Relaxed structures from a DFT study of these cases:
- N on O's site with added F near the interface of amorphous HfO2 on amorphous In2O3
- N on O's site near the interface of amorphous HfO2 on amorphous In2O3

They can include metastable forms and reference structures, such as a clean host or a free molecule. Learned potentials proposed many of the starting structures, and made any amorphous part.

A periodic cell (FHf40In52NO157, charge -1, net moment 1 μB), relaxed in HSE06:
251
Lattice="11 0 0 0 11 0 0 0 26.2338" pbc="T T T"
O 10.886 9.471 0.056
O 0.036 4.487 0.238
Hf 5.424 5.582 0.316
O 9.508 7.175 0.33
Hf 7.723 8.14 0.258
O 5.799 9.494 0.264
In 9.819 0.215 0.605
O 1.056 0.824 0.563
O 3.756 6.544 0.631
O 7.73 0.813 0.693
In 1.687 5.7 0.819
O 2.733 3.669 1.004
O 2.747 9.673 1.144
In 5.741 0.392 1.378
In 0.733 2.878 1.375
In 4.324 8.37 1.508
O 3.786 1.28 1.597
O 6.422 7.274 1.683
O 8.653 9.367 1.692
O 9.882 1.935 1.867
In 7.964 2.92 2.028
In 10.688 8.392 1.991
O 5.551 4.724 2.1
O 1.389 7.229 2.298
In 2.128 0.164 2.472
O 6.11 2.11 2.555
In 4.186 3.159 2.644
O 0.885 4.636 2.707
O 8.322 4.773 3.002
O 0.243 10.174 3.16
O 5.677 10.26 3.198
O 1.334 1.938 3.28
In 6.635 5.976 3.425
In 7.493 9.234 3.369
O 4.158 7.756 3.51
In 10.225 5.407 3.697
O 9.847 7.489 3.726
In 10.256 1.438 3.9
O 8.229 2.054 4.045
In 2.398 6.613 3.996
O 3.4 4.671 4.155
In 6.335 1.063 4.524
O 2.701 10.623 4.535
O 4.316 2.213 4.565
In 1.526 3.65 4.56
O 7.103 7.65 4.551
O 10.386 3.416 4.723
O 7.962 10.523 4.885
In 4.325 9.229 4.985
In 0.872 9.71 5.166
O 0.94 5.625 5.274
O 6.402 5.13 5.38
In 8.334 3.616 5.5
O 2.277 8.106 5.553
O 10.709 0.532 5.693
O 9.166 5.533 5.735
In 8.947 7.572 5.661
In 4.762 3.911 5.75
O 5.121 10.965 6.015
In 3.236 1.044 6.09
O 6.691 2.517 6.15
O 1.808 2.672 6.392
O 10.384 8.941 6.481
In 9.001 10.599 6.63
O 4.738 8.222 6.833
In 10.781 5.038 7.001
In 6.101 6.475 7.119
O 4.237 5.45 7.168
In 2.869 7.053 7.305
O 7.667 7.952 7.263
O 4.235 2.567 7.369
O 9.7 3.163 7.411
In 0.338 1.636 7.497
O 1.913 10.997 7.532
In 6.01 1.51 7.803
O 1.65 5.211 8.042
O 7.431 10.912 7.958
O 10.163 6.539 8.334
In 5.898 9.423 8.251
O 10.131 0.133 8.377
In 2.916 3.669 8.507
O 7.362 5.176 8.585
In 0.297 9.301 8.604
O 4.69 0.168 8.834
O 1.744 7.844 8.807
In 8.311 7.135 9.137
O 5.971 7.515 9.148
O 1.493 2.223 9.31
In 8.707 3.464 9.306
O 6.727 2.444 9.525
In 2.645 0.373 9.564
In 0.721 6.05 9.739
O 9.555 8.874 9.729
O 10.462 4.351 9.92
In 8.63 10.822 9.973
O 4.087 4.208 10.08
In 6.081 4.489 10.117
O 6.704 9.93 10.346
O 1.251 10.093 10.415
O 9.354 1.772 10.654
In 5.474 0.577 10.824
F 4.085 9.67 10.873
In 0.332 2.888 11.076
O 3.545 7.123 11.109
O 3.594 1.319 11.212
O 7.936 7.285 11.217
In 5.573 7.895 11.167
O 7.853 4.202 11.306
O 1.639 4.681 11.505
O 0.496 7.176 11.455
In 2.178 8.576 11.501
O 5.764 5.808 11.763
In 9.704 8.249 11.835
In 3.667 5.25 11.923
O 8.943 10.24 12.085
O 6.713 0.974 12.386
In 8.196 2.483 12.389
O 0.956 1.581 12.705
In 7.707 5.798 12.719
O 10.24 3.668 12.867
In 0.249 5.501 12.947
In 3.044 2.151 13.019
O 4.41 3.642 13.133
O 5.731 8.713 13.144
In 10.508 0.015 13.218
O 9.519 6.724 13.396
N 2.973 8.94 13.443
O 0.025 9.046 13.391
In 7.21 10.167 13.361
O 9.247 1.531 13.975
O 7.145 3.361 14.125
O 1.587 3.918 14.234
O 4.014 6.012 14.209
O 3.664 0.958 14.581
Hf 0.104 2.644 14.576
O 6.783 5.925 14.576
Hf 4.489 8.002 14.747
In 2.216 10.383 14.747
Hf 5.393 4.283 14.801
O 0.783 6.413 14.756
O 8.598 9.136 14.779
O 0.51 0.544 15.089
Hf 10.435 8.009 15.116
O 6.891 0.325 15.171
Hf 2.42 5.461 15.526
Hf 7.935 2.183 15.609
O 9.655 3.596 15.647
O 1.192 8.818 15.734
O 6.107 8.329 15.847
O 3.594 3.82 15.944
O 3.828 9.724 16.064
Hf 4.901 0.573 16.198
O 5.903 2.572 16.269
O 9.245 6.481 16.295
O 3.306 7.161 16.326
Hf 7.172 6.795 16.428
Hf 8.085 10.053 16.532
O 9.147 0.808 16.575
O 0.888 2.431 16.599
O 5.713 5.325 16.692
O 10.05 9.362 16.924
Hf 9.393 4.698 17.297
Hf 0.099 0.737 17.372
O 1.75 5.032 17.383
Hf 2.268 8.523 17.389
O 8.029 3.202 17.475
O 6.227 10.656 17.479
O 3.658 1.131 17.63
Hf 2.572 3.094 17.649
O 7.816 8.334 17.766
O 1.516 10.391 17.906
Hf 6.236 3.961 17.996
O 0.668 7.473 18.166
O 7.643 5.583 18.251
O 4.405 3.401 18.565
O 10.617 4.418 18.79
Hf 9.921 8.581 18.825
O 8.466 10.342 18.821
O 1.515 1.648 18.949
O 10.105 1.497 19.029
Hf 6.558 9.628 19.135
O 3.185 9.009 19.216
Hf 2.923 0.115 19.392
Hf 1.214 5.798 19.38
O 5.831 7.8 19.428
O 2.14 3.864 19.636
O 3.14 6.258 19.608
O 9.049 7.157 19.919
O 4.972 10.687 19.925
Hf 0.256 2.886 20.122
O 6.134 4.433 20.091
Hf 7.14 6.363 20.244
O 10.49 9.842 20.27
Hf 8.957 0.544 20.424
Hf 4.104 3.607 20.534
O 7.219 1.745 20.608
Hf 4.017 7.64 20.567
O 0.502 7.381 20.691
O 3.667 1.648 20.806
O 7.194 10.184 21.063
O 0.302 4.876 21.178
O 1.936 10.683 21.226
O 9.612 2.412 21.322
O 8.432 5.089 21.306
Hf 5.648 0.718 21.556
O 5.478 6.625 21.57
Hf 7.441 3.444 21.834
Hf 0.847 9.043 21.784
Hf 9.898 6.494 21.864
O 1.119 2.42 21.977
O 3.224 4.667 21.97
O 7.81 7.54 22.02
O 5.39 2.796 22.146
O 2.772 7.998 22.112
O 9.328 0.06 22.368
O 10.013 8.471 22.68
O 4.268 10.88 22.74
Hf 2.503 1.027 22.816
Hf 8.048 9.508 22.899
Hf 1.331 4.409 23.001
O 6.463 4.739 23.208
O 0.613 6.396 23.248
Hf 10.253 1.714 23.257
Hf 6.523 6.752 23.437
O 6.791 0.261 23.509
O 8.226 2.715 23.489
Hf 4.434 4.374 23.636
O 6.165 8.786 23.654
O 0.838 0.522 23.791
O 3.019 2.778 23.822
O 10.748 3.591 23.92
O 9.166 6.234 23.93
O 1.137 8.95 23.894
O 4.611 6.394 24.115
Hf 2.609 7.255 24.104
O 2.541 5.186 24.431
Hf 5.029 10.261 24.561
Hf 10.463 7.805 24.749
O 8.575 8.968 24.821
O 3.15 0.413 24.879
O 3.506 8.9 24.941
O 9.387 1.062 24.989
Hf 7.454 1.715 25.093
In 9.414 4.631 25.248
O 4.968 3.903 25.546
O 6.879 6.544 25.491
O 5.49 1.128 25.552
Hf 1.782 10.093 25.579
O 1.246 7.25 25.678
In 3.559 2.231 25.887
O 7.913 3.498 26.158

A periodic cell (FHf40In52NO157, charge -1, net moment 1 μB), relaxed in HSE06:
251
Lattice="11 0 0 0 11 0 0 0 26.2338" pbc="T T T"
O 10.884 9.5 0.036
Hf 5.518 5.549 0.343
O 9.52 7.179 0.316
Hf 7.719 8.128 0.252
O 5.8 9.481 0.283
O 10.99 4.545 0.399
O 1.051 0.862 0.575
O 3.828 6.499 0.551
In 9.839 0.236 0.651
O 7.743 0.838 0.741
In 1.762 5.7 0.661
O 2.71 3.689 1
O 2.759 9.728 1.116
In 5.732 0.374 1.399
In 0.757 2.906 1.418
In 4.261 8.339 1.423
O 3.785 1.31 1.612
O 6.452 7.183 1.632
O 8.643 9.335 1.707
O 9.894 1.974 1.916
In 10.711 8.351 1.935
In 7.945 2.895 2.043
O 5.567 4.653 2.114
O 1.49 7.273 2.108
In 2.11 0.185 2.464
O 6.122 2.056 2.619
In 4.203 3.111 2.7
O 1.004 4.784 2.882
O 8.304 4.793 2.901
O 0.211 10.19 3.073
O 5.633 10.245 3.229
O 1.348 1.986 3.288
In 6.588 5.94 3.433
O 4.181 7.633 3.401
In 7.464 9.262 3.371
In 10.155 5.353 3.617
In 2.345 6.509 3.824
O 10.069 7.457 3.771
In 10.269 1.504 3.95
O 8.242 2.113 4.115
O 3.482 4.568 4.157
O 7.217 7.6 4.454
O 2.649 10.631 4.522
In 6.326 1.025 4.584
O 4.361 2.086 4.645
In 1.584 3.647 4.651
O 10.448 3.473 4.777
In 4.189 9.122 4.879
O 7.896 10.535 4.925
In 0.78 9.649 5.051
O 2.211 8.101 5.318
O 6.426 5.06 5.404
In 8.304 3.611 5.601
O 1.288 5.621 5.573
O 10.684 0.509 5.693
O 9.23 5.508 5.66
In 8.973 7.535 5.654
In 4.786 3.812 5.808
O 5.064 10.739 6.115
In 3.223 0.937 6.159
O 6.685 2.432 6.235
O 1.813 2.567 6.408
O 10.342 8.948 6.455
O 4.617 8.014 6.655
In 8.962 10.585 6.67
In 10.773 4.978 7.004
In 2.622 6.791 7.017
O 4.177 5.309 7.197
In 6.007 6.43 7.167
O 7.6 7.924 7.165
O 4.218 2.462 7.436
O 9.647 3.163 7.441
In 0.338 1.606 7.536
O 1.896 10.948 7.628
In 6.023 1.514 7.948
In 5.7 9.447 7.891
O 7.38 10.84 8.046
O 1.572 5.05 8.147
O 10.062 6.474 8.286
O 10.093 0.151 8.382
In 2.951 3.628 8.587
O 7.274 5.246 8.602
O 1.648 7.746 8.562
In 0.348 9.338 8.569
O 4.716 0.128 8.932
In 8.255 7.23 9.084
O 5.942 7.749 9.089
O 1.477 2.192 9.349
In 8.711 3.517 9.371
O 6.753 2.506 9.586
In 2.654 0.36 9.656
In 0.662 6.103 9.687
O 9.561 8.898 9.677
O 10.441 4.395 10.022
In 8.604 10.829 10.011
O 4.096 4.234 10.136
In 6.077 4.528 10.184
O 1.262 10.028 10.416
O 9.345 1.812 10.669
O 6.74 10 10.775
In 5.443 0.62 10.954
F 4.021 9.783 11.041
In 0.347 2.891 11.103
O 3.511 7.203 11.092
In 5.537 8.042 11.129
O 7.95 7.333 11.172
O 3.571 1.415 11.253
O 7.84 4.276 11.358
O 0.484 7.171 11.427
O 1.666 4.662 11.578
In 2.126 8.588 11.64
O 5.747 5.942 11.73
In 9.713 8.279 11.798
In 3.667 5.338 11.942
O 9.03 10.284 12.082
In 8.237 2.56 12.435
O 6.702 1.13 12.48
O 0.953 1.576 12.732
In 7.66 5.917 12.718
O 10.25 3.672 12.905
In 0.221 5.513 12.915
In 3.021 2.274 13.077
O 4.472 3.701 13.129
O 5.739 8.717 13.189
In 7.207 10.217 13.234
In 10.529 0.011 13.277
O 9.511 6.766 13.382
O 0.089 9.034 13.352
N 3.006 8.935 13.522
O 9.262 1.545 14.008
O 7.194 3.447 14.195
O 1.648 3.861 14.25
O 3.997 6.036 14.202
O 3.677 1.005 14.591
Hf 0.118 2.643 14.6
O 6.716 6.024 14.572
O 0.777 6.389 14.736
O 8.646 9.188 14.721
Hf 5.412 4.312 14.813
Hf 4.555 8.004 14.763
In 2.258 10.42 14.777
O 0.525 0.544 15.127
Hf 10.444 8.021 15.09
O 6.897 0.33 15.159
Hf 2.428 5.477 15.523
Hf 7.942 2.181 15.624
O 9.684 3.6 15.674
O 1.206 8.818 15.715
O 6.163 8.386 15.896
O 3.617 3.85 15.961
O 3.852 9.741 16.093
Hf 4.927 0.593 16.195
O 5.913 2.577 16.289
O 9.24 6.484 16.279
O 3.328 7.16 16.344
Hf 7.186 6.813 16.453
Hf 8.084 10.044 16.49
O 9.15 0.802 16.59
O 0.9 2.438 16.621
O 5.739 5.338 16.709
O 10.049 9.346 16.899
Hf 9.406 4.707 17.302
Hf 0.098 0.753 17.388
O 1.75 5.041 17.381
Hf 2.278 8.536 17.371
O 8.046 3.21 17.49
O 6.255 10.692 17.488
O 3.668 1.148 17.634
Hf 2.586 3.109 17.654
O 7.849 8.347 17.784
O 1.513 10.405 17.904
Hf 6.251 3.964 18.007
O 0.678 7.483 18.155
O 7.661 5.593 18.264
O 4.416 3.416 18.577
O 10.625 4.435 18.803
Hf 9.924 8.599 18.811
O 8.492 10.356 18.835
O 10.107 1.526 19.047
O 1.522 1.663 18.967
Hf 6.583 9.655 19.131
O 3.188 9.031 19.203
Hf 2.933 0.138 19.381
Hf 1.222 5.815 19.371
O 5.85 7.824 19.408
O 2.148 3.881 19.644
O 3.154 6.266 19.599
O 9.064 7.174 19.924
O 4.982 10.701 19.93
Hf 0.262 2.906 20.135
O 6.149 4.442 20.099
Hf 7.157 6.378 20.233
O 10.507 9.863 20.265
Hf 8.971 0.562 20.439
Hf 4.109 3.638 20.539
Hf 4.031 7.665 20.53
O 7.231 1.767 20.626
O 0.513 7.392 20.673
O 3.682 1.674 20.808
O 7.204 10.211 21.072
O 0.301 4.883 21.192
O 1.943 10.718 21.23
O 9.622 2.434 21.349
O 8.44 5.108 21.312
O 5.486 6.637 21.53
Hf 5.651 0.743 21.551
Hf 7.449 3.467 21.849
Hf 0.855 9.066 21.752
Hf 9.918 6.505 21.855
O 1.118 2.443 22.002
O 3.219 4.689 21.989
O 7.813 7.557 22.028
O 2.79 8.043 22.073
O 5.392 2.822 22.158
O 9.347 0.079 22.389
O 10.021 8.486 22.664
Hf 2.507 1.05 22.82
O 4.278 10.911 22.751
Hf 8.055 9.526 22.901
Hf 1.34 4.424 23.016
O 6.464 4.764 23.211
O 0.672 6.431 23.205
Hf 10.258 1.744 23.287
Hf 6.481 6.788 23.4
O 6.801 0.286 23.533
O 8.235 2.735 23.513
Hf 4.442 4.387 23.64
O 6.159 8.817 23.648
O 0.852 0.562 23.83
O 3.022 2.802 23.829
O 9.253 6.237 23.937
O 1.146 8.998 23.856
O 10.782 3.61 24
O 4.571 6.423 24.017
Hf 2.611 7.286 24.045
O 2.521 5.204 24.486
Hf 5.034 10.287 24.564
Hf 10.469 7.842 24.72
O 8.574 8.975 24.816
O 3.166 0.441 24.885
O 3.502 8.92 24.932
O 9.393 1.081 25.024
Hf 7.467 1.726 25.111
In 9.428 4.67 25.304
O 6.891 6.55 25.436
O 4.983 3.904 25.541
Hf 1.772 10.127 25.548
O 5.506 1.128 25.591
O 1.251 7.296 25.623
In 3.567 2.255 25.894
O 7.9 3.527 26.173

A periodic cell (FHf40In52NO157, charge -2), relaxed in HSE06:
251
Lattice="11 0 0 0 11 0 0 0 26.2338" pbc="T T T"
O 10.888 9.476 0.063
O 0.03 4.493 0.254
Hf 5.429 5.585 0.31
O 9.506 7.171 0.318
Hf 7.724 8.144 0.252
O 5.801 9.499 0.263
In 9.82 0.221 0.599
O 1.059 0.829 0.568
O 3.761 6.547 0.631
O 7.733 0.813 0.69
In 1.692 5.705 0.81
O 2.734 3.673 1.003
O 2.752 9.677 1.145
In 5.745 0.396 1.376
In 0.737 2.884 1.385
In 4.331 8.373 1.507
O 3.79 1.286 1.6
O 6.429 7.277 1.681
O 8.662 9.362 1.689
O 9.886 1.935 1.868
In 7.972 2.929 2.028
In 10.697 8.396 1.995
O 5.56 4.724 2.095
O 1.4 7.235 2.29
In 2.133 0.166 2.474
O 6.119 2.112 2.553
In 4.192 3.164 2.644
O 0.91 4.644 2.716
O 8.344 4.792 2.964
O 0.251 10.175 3.17
O 5.687 10.254 3.186
O 1.339 1.939 3.281
In 6.653 5.973 3.418
In 7.502 9.231 3.366
O 4.17 7.747 3.502
In 10.237 5.393 3.702
O 9.864 7.473 3.72
In 10.258 1.425 3.899
O 8.238 2.07 4.046
In 2.404 6.603 3.986
O 3.412 4.667 4.153
In 6.351 1.064 4.516
O 7.125 7.646 4.548
O 2.717 10.621 4.525
O 4.323 2.215 4.56
In 1.538 3.644 4.573
O 10.399 3.408 4.708
O 8 10.534 4.856
In 4.336 9.22 4.979
In 0.898 9.714 5.184
O 0.961 5.615 5.292
O 6.428 5.123 5.367
In 8.363 3.6 5.534
O 2.3 8.101 5.535
O 10.722 0.53 5.695
In 4.783 3.907 5.748
O 9.195 5.52 5.746
In 8.971 7.558 5.655
O 5.141 10.962 5.984
In 3.258 1.036 6.088
O 6.695 2.52 6.142
O 1.816 2.654 6.397
O 10.4 8.926 6.469
In 9.024 10.58 6.622
O 4.766 8.218 6.819
In 10.804 5.029 7.037
O 4.267 5.447 7.149
In 6.124 6.468 7.111
In 2.892 7.029 7.281
O 7.695 7.937 7.26
O 4.25 2.562 7.36
O 9.704 3.143 7.4
In 0.357 1.61 7.509
O 1.936 10.97 7.503
In 6.028 1.499 7.79
O 7.451 10.912 7.914
O 1.682 5.178 8.053
In 5.929 9.41 8.248
O 10.162 0.1 8.378
O 10.202 6.54 8.352
In 2.915 3.615 8.525
O 7.375 5.149 8.568
In 0.311 9.251 8.63
O 4.71 0.154 8.792
O 1.758 7.809 8.758
In 8.339 7.109 9.132
O 5.985 7.492 9.133
O 1.51 2.165 9.317
In 8.722 3.452 9.314
O 6.735 2.421 9.521
In 2.67 0.292 9.551
O 9.566 8.86 9.731
In 0.783 6.045 9.767
O 10.505 4.321 9.864
In 8.667 10.814 9.975
O 4.092 4.174 10.082
In 6.086 4.466 10.106
O 6.752 9.935 10.289
O 1.292 10.025 10.428
O 9.365 1.765 10.649
In 5.513 0.552 10.79
F 4.143 9.61 10.763
In 0.341 2.88 11.081
O 3.508 7.088 11.104
In 5.542 7.849 11.139
O 3.625 1.261 11.177
O 7.974 7.235 11.185
O 7.861 4.19 11.294
O 1.628 4.667 11.498
O 0.51 7.166 11.479
O 5.756 5.769 11.746
In 2.218 8.588 11.672
In 9.713 8.233 11.839
In 3.655 5.218 11.931
O 8.959 10.23 12.084
O 6.724 0.948 12.376
In 8.196 2.477 12.392
O 0.971 1.581 12.715
In 7.688 5.806 12.718
O 10.229 3.656 12.849
In 3.082 2.045 12.988
In 0.239 5.497 12.971
O 4.378 3.595 13.134
O 5.904 8.569 13.081
In 10.495 0.004 13.258
O 9.501 6.72 13.404
O 0.023 9.038 13.405
In 7.212 10.143 13.366
N 3.098 8.958 13.494
O 9.241 1.532 13.983
O 7.121 3.349 14.111
O 3.99 5.976 14.164
O 1.52 3.98 14.256
O 3.649 0.955 14.617
Hf 0.1 2.649 14.582
O 6.758 5.909 14.574
Hf 4.455 7.999 14.613
In 2.207 10.307 14.711
Hf 5.362 4.271 14.796
O 0.748 6.435 14.786
O 8.614 9.176 14.787
O 0.522 0.537 15.101
Hf 10.418 8.017 15.136
O 6.862 0.334 15.174
Hf 2.402 5.493 15.528
Hf 7.907 2.19 15.611
O 9.636 3.612 15.639
O 6.092 8.387 15.804
O 1.131 8.836 15.802
O 3.56 3.83 15.942
Hf 4.856 0.55 16.218
O 3.762 9.765 16.189
O 5.882 2.6 16.273
O 9.198 6.513 16.296
O 3.304 7.176 16.293
Hf 7.108 6.837 16.405
Hf 8.054 10.065 16.539
O 9.122 0.824 16.58
O 0.863 2.436 16.605
O 5.673 5.348 16.685
O 10.018 9.403 16.96
Hf 9.364 4.727 17.281
Hf 0.078 0.725 17.366
O 1.738 5.051 17.39
Hf 2.304 8.553 17.369
O 8.009 3.227 17.469
O 6.222 10.69 17.504
Hf 2.55 3.106 17.642
O 3.639 1.163 17.659
O 7.777 8.353 17.772
Hf 6.209 3.984 17.981
O 1.477 10.39 17.966
O 7.608 5.604 18.248
O 0.66 7.486 18.179
O 4.379 3.439 18.565
O 10.59 4.438 18.783
Hf 9.934 8.595 18.836
O 8.447 10.353 18.844
O 10.087 1.504 19.03
O 1.493 1.664 18.958
Hf 6.546 9.641 19.143
O 3.17 9.014 19.244
Hf 2.899 0.13 19.393
Hf 1.196 5.818 19.366
O 5.811 7.812 19.441
O 2.116 3.877 19.64
O 3.131 6.253 19.622
O 9.043 7.163 19.916
O 4.954 10.707 19.929
Hf 0.234 2.904 20.111
O 6.122 4.441 20.093
Hf 7.131 6.371 20.225
O 10.477 9.857 20.293
Hf 8.945 0.557 20.427
Hf 4.08 3.631 20.527
O 7.206 1.757 20.616
Hf 4.002 7.644 20.569
O 0.49 7.4 20.699
O 3.65 1.67 20.815
O 7.169 10.2 21.08
O 0.28 4.896 21.181
O 1.924 10.701 21.241
O 9.597 2.433 21.322
O 8.412 5.109 21.313
Hf 5.628 0.736 21.548
O 5.472 6.624 21.574
Hf 7.425 3.459 21.832
Hf 0.839 9.059 21.789
Hf 9.885 6.512 21.859
O 1.1 2.438 21.982
O 3.207 4.684 21.977
O 7.803 7.563 22.017
O 5.374 2.817 22.149
O 2.765 8.007 22.123
O 9.315 0.079 22.377
O 10.006 8.487 22.688
O 4.261 10.896 22.747
Hf 2.491 1.043 22.817
Hf 8.039 9.522 22.901
Hf 1.315 4.427 22.998
O 6.457 4.744 23.223
Hf 10.246 1.736 23.253
O 0.602 6.412 23.255
Hf 6.518 6.759 23.424
O 6.785 0.269 23.527
O 8.214 2.721 23.486
Hf 4.425 4.382 23.633
O 6.161 8.793 23.663
O 0.83 0.542 23.797
O 3.014 2.788 23.828
O 10.736 3.612 23.928
O 9.156 6.248 23.928
O 1.134 8.965 23.9
O 4.605 6.402 24.115
Hf 2.607 7.264 24.104
O 2.529 5.195 24.437
Hf 5.028 10.273 24.561
Hf 10.461 7.815 24.745
O 8.577 8.986 24.827
O 3.146 0.421 24.884
O 3.504 8.908 24.943
O 9.388 1.084 24.993
Hf 7.452 1.724 25.091
In 9.41 4.655 25.261
O 4.962 3.91 25.544
O 6.877 6.553 25.485
O 5.487 1.139 25.559
Hf 1.783 10.099 25.582
O 1.245 7.261 25.68
In 3.557 2.237 25.887
O 7.91 3.509 26.159

A periodic cell (Hf40In52NO157, charge +5), relaxed in r2SCAN:
250
Lattice="11 0 0 0 11 0 0 0 26.2338" pbc="T T T"
O 10.904 9.491 0.036
Hf 5.582 5.486 0.344
Hf 7.732 8.137 0.278
O 5.821 9.463 0.285
O 9.531 7.196 0.373
O 1.055 0.835 0.546
O 10.961 4.557 0.452
O 3.881 6.45 0.481
In 9.811 0.211 0.664
O 7.717 0.866 0.742
In 1.779 5.691 0.721
O 2.724 3.694 0.984
O 2.799 9.712 1.114
In 0.766 2.866 1.346
In 5.706 0.346 1.398
In 4.261 8.278 1.414
O 3.773 1.296 1.573
O 6.483 7.166 1.634
O 8.647 9.384 1.703
O 9.904 1.986 1.875
In 10.739 8.363 1.93
In 7.925 2.849 2.031
O 5.551 4.611 2.106
O 1.577 7.353 2.119
In 2.128 0.179 2.445
O 6.086 2.031 2.632
In 4.168 3.083 2.69
O 1.031 4.854 2.881
O 8.195 4.682 3.124
O 0.183 10.24 3.063
O 5.578 10.186 3.244
O 1.372 1.996 3.265
In 7.446 9.218 3.349
In 6.413 5.981 3.44
O 4.261 7.503 3.42
In 10.123 5.367 3.533
In 2.346 6.498 3.848
O 10.067 7.484 3.765
In 10.304 1.457 3.897
O 8.261 1.956 4.062
O 3.494 4.549 4.178
In 6.303 0.98 4.534
O 7.145 7.589 4.494
O 2.657 10.57 4.477
O 4.301 2.022 4.622
In 1.579 3.644 4.617
O 10.438 3.479 4.751
In 4.208 9.081 4.837
In 0.768 9.61 5.015
O 7.804 10.436 4.978
In 8.223 3.651 5.324
O 6.334 5.057 5.378
O 2.212 8.092 5.375
O 9.174 5.516 5.622
O 1.309 5.619 5.592
In 8.946 7.542 5.625
O 10.689 0.48 5.68
In 4.747 3.75 5.799
In 3.153 0.903 6.079
O 6.661 2.462 6.145
O 5.065 10.736 6.157
O 1.792 2.613 6.445
O 10.341 8.919 6.482
In 8.941 10.602 6.637
O 4.572 7.952 6.658
In 10.729 4.897 6.865
In 6.004 6.409 6.997
In 2.576 6.771 7.08
O 7.547 7.944 7.147
O 4.168 5.235 7.327
O 4.181 2.35 7.405
O 9.636 3.099 7.412
In 0.274 1.589 7.49
O 1.851 10.903 7.556
In 5.989 1.404 7.775
In 5.71 9.414 7.791
O 1.49 5.037 8.128
O 7.376 10.815 8.095
O 9.995 6.44 8.2
O 10.061 0.096 8.386
In 2.879 3.59 8.424
In 0.288 9.287 8.446
O 7.241 5.258 8.534
O 1.643 7.709 8.825
O 4.695 0.052 8.999
In 8.217 7.198 9.025
O 5.971 7.844 9.126
In 8.59 3.481 9.217
O 1.434 2.174 9.332
In 2.655 0.403 9.517
O 6.63 2.509 9.464
In 0.462 5.961 9.641
O 9.435 8.84 9.798
In 5.899 4.659 9.987
In 8.589 10.82 9.997
O 10.226 4.317 10.123
O 4.06 3.756 10.156
O 1.133 10.191 10.254
O 9.205 1.791 10.626
In 5.511 1.111 10.755
O 6.592 10.24 10.931
In 0.255 2.742 11.047
In 5.836 8.201 11.127
O 5.072 6.2 11.27
O 7.678 7.165 11.29
O 3.553 1.001 11.377
O 7.461 4.341 11.391
O 1.529 4.772 11.394
O 0.039 7.025 11.365
In 1.305 8.66 11.478
In 3.503 5 11.771
In 9.332 8.215 11.925
O 8.826 10.257 12.229
In 8.254 2.679 12.364
O 6.493 1.527 12.546
O 2.821 7.381 12.538
O 0.968 1.606 12.735
In 0.05 5.448 12.827
O 10.185 3.619 12.851
In 7.42 5.752 12.928
In 3.026 2.075 13.071
O 2.77 9.404 13.095
In 6.931 10.589 13.133
O 4.305 3.745 13.242
O 0.037 8.876 13.185
O 5.699 8.858 13.19
N 3.207 8.262 13.345
O 9.256 6.708 13.553
In 10.204 10.74 13.699
O 9.22 1.593 13.956
O 5.63 6.08 14.114
O 7.329 3.806 14.228
O 1.647 3.859 14.166
Hf 0.169 2.572 14.551
O 0.744 6.28 14.605
O 3.739 0.935 14.674
Hf 5.402 4.173 14.929
Hf 5.018 7.92 14.874
O 9.132 9.353 15.019
O 0.5 0.512 15.106
Hf 10.428 7.777 15.104
O 7.035 0.337 15.181
In 2.28 10.524 15.19
Hf 8.062 2.301 15.571
O 9.795 3.661 15.627
Hf 2.259 5.291 15.571
O 1.195 8.705 15.6
O 6.661 8.202 15.839
O 3.424 6.949 15.927
O 4.066 9.539 15.868
O 3.662 3.872 15.957
Hf 5.108 0.558 16.206
O 6.011 2.531 16.214
O 9.306 0.997 16.51
O 1.085 2.396 16.525
O 9.303 6.556 16.494
O 6.108 5.304 16.649
Hf 8.312 10.253 16.697
Hf 7.333 6.987 17.222
Hf 2.41 8.379 17.212
Hf 9.52 4.653 17.346
O 1.731 4.988 17.379
O 10.315 9.846 17.426
O 6.185 10.383 17.423
Hf 0.197 0.711 17.463
O 8.146 3.16 17.476
O 1.904 10.427 17.459
O 3.895 1.15 17.66
Hf 2.686 2.989 17.707
O 0.833 7.415 18.045
O 8.294 8.579 18
Hf 6.413 3.96 18.095
O 4.524 3.504 18.514
O 7.889 5.433 18.5
O 10.731 4.39 18.813
O 8.166 10.896 18.762
O 1.629 1.543 18.931
O 6.211 7.569 18.939
Hf 10.251 8.491 18.992
O 3.209 8.989 18.974
O 10.21 1.539 19.069
Hf 6.684 9.603 19.199
Hf 3.075 0.057 19.34
Hf 1.351 5.785 19.423
O 2.252 3.821 19.6
O 3.222 6.371 19.574
O 9.099 7.205 20.024
O 4.974 10.267 20.127
Hf 0.336 2.885 20.163
O 6.191 4.445 20.165
O 10.487 9.931 20.306
Hf 8.987 0.633 20.445
Hf 7.247 6.343 20.444
Hf 4.239 3.566 20.532
Hf 4.007 7.87 20.53
O 3.928 1.566 20.626
O 0.55 7.507 20.554
O 7.23 1.788 20.668
O 7.323 10.164 21.086
O 2.03 10.692 21.142
O 0.42 4.896 21.154
O 8.596 5.045 21.339
O 9.67 2.456 21.377
O 5.567 7.049 21.398
Hf 5.741 0.665 21.634
Hf 0.893 9.125 21.824
O 1.232 2.426 21.947
Hf 7.511 3.46 21.889
O 3.305 4.657 21.907
Hf 9.999 6.484 21.916
O 2.78 8.095 22.032
O 7.906 7.474 22.15
O 5.423 2.785 22.236
O 9.367 0.107 22.418
O 10.068 8.494 22.687
Hf 2.538 1.031 22.835
O 4.282 10.907 22.766
Hf 8.149 9.536 22.93
Hf 1.433 4.392 23.005
O 6.448 4.926 22.967
O 0.809 6.441 23.101
Hf 10.283 1.733 23.327
O 6.83 0.366 23.49
Hf 6.428 6.904 23.463
O 8.28 2.875 23.605
Hf 4.49 4.386 23.584
O 6.199 8.912 23.626
O 0.86 0.505 23.752
O 3.042 2.799 23.788
O 4.537 6.459 23.864
O 1.185 8.982 23.888
O 10.889 3.586 24
O 9.415 6.216 23.982
Hf 2.606 7.26 24.058
O 2.584 5.176 24.465
Hf 5.022 10.286 24.597
Hf 10.486 7.852 24.78
O 8.598 8.984 24.846
O 3.15 0.449 24.879
O 3.532 8.905 24.94
O 9.385 1.1 25.035
Hf 7.445 1.762 25.128
In 9.451 4.599 25.286
O 6.904 6.56 25.412
O 5.066 3.89 25.463
O 5.499 1.123 25.58
O 1.257 7.237 25.634
Hf 1.8 10.117 25.581
In 3.592 2.276 25.864
O 7.846 3.58 26.212
